First-principles data

Formula	Case	Theory	Remark	E_B(Ti 2p3/2) (E_F = 0, calibrated to one experimental line) [eV]
pristine TiN(100)	surface Ti atom (bonded to 5 N, and to Si of the adsorbate; 0.1 Å below the adsorbate-free surface's top heavy atom) beside reacted SiCl4 (split into Cl3Si (on Ti) and Cl (on Ti)), coverage 0.86 per nm²	PBEsol ΔSCF on r2SCAN+rVV10 geometries	its lab check passed, but had no case like this; its calibration, in a metal, may not carry over; other products may be lower	454.73
clean C54-TiSi2(001)	surface Ti atom (bonded to 6 Si, and to O and N of the adsorbate; 0.1 Å above the adsorbate-free surface's top heavy atom) beside intact adsorbed NO, coverage 0.64 per nm²	RPBE ΔSCF on r2SCAN+rVV10 geometries	its lab check passed, but had no case like this; the thin slab distorts; the surface is metastable, as it has a lower form; its calibration, in a metal, may not carry over; at best metastable, as a reacted form is lower	454.18